Task: estimate the HSE06@PBE result for a sheet of In2TeSe (remark: doubtful).
Answer: electron affinity (EA) 3.85 eV

Q: What does B3LYP give for ordered W₀.₂₅Mo₀.₇₅O₃ [#6] ((001) in-plane biaxial strain of +2.4%, no out-of-plane cell relaxation)?
A: The computed direct gap Eg,dir is 4.211 eV.

Q: What does rigid-ion Morse (force field) give for cubic perovskite SrTiO₃ (-1.5% [111] uniaxial strain)?
A: The E_strain is 2.612 meV per atom and the uniaxial stress (tension positive) is -4.632 GPa.

Q: What does LDA give for Fe₇Pt₈Ni [#65] (-3% (001) biaxial strain)?
A: The computed band gap is 0.00 eV.

Q: What does PBE give for Mn₂Fe₂N [#65]?
A: The net spin moment is 1.78 μ_B/atom.

Q: What does PBEsol give for Dy2IrNi [Fm-3m] (+0.5% uniaxial strain along [001])?
A: The ρ_calc is 12.85 g/cm³, the average nearest-neighbor distance ⟨dNN⟩ is 2.891 Å, the shortest Ni–neighbor distance in the first coordination shell is 2.891 Å, the d_max from Ni to its first coordination shell is 2.891 Å and the avg. transverse strain εT is -0.202 %.

Q: What does PBEsol give for Ti₃CrMo₂N₆ [#174] (-0.75% (0001) biaxial strain)?
A: The lattice parameter a is 4.962 Å, the c-axis lattice parameter is 5.552 Å, the ρ_calc is 6.613 g/cm³, the average nearest-neighbor distance ⟨dNN⟩ is 1.978 Å, the shortest Cr–neighbor distance in the first coordination shell is 2.028 Å and the d_max from Cr to its first coordination shell is 2.028 Å.

Task: estimate the PBEsol result for SnSiO4 [P21] (on the lattice of GeSiO4).
Answer: average nearest-neighbor distance ⟨dNN⟩ 1.736 Å and ⟨d⟩ from the Sn site to its 4 NNs 1.954 Å